Calculated properties

crystal & symmetry & case & method & result \\
\hline
ordered Ga₀.₇₅In₀.₁₂₅Al₀.₁₂₅N & P-42m, tetragonal & C_N (next to 3 Ga and 1 In), with 12.5% carbon & PBEsol & lattice constant a 4.527 Å; lattice constant c 9.250 Å; mean distance from the doped site to its 4 nearest neighbours 2.021 Å; change in volume per atom 1.182 % \\
ScTaC2 & R-3m & Zr substituting for Ta, 1 in 7 & PBEsol & density of states within about 0.4 eV of the Fermi level 0.183 states/eV per atom \\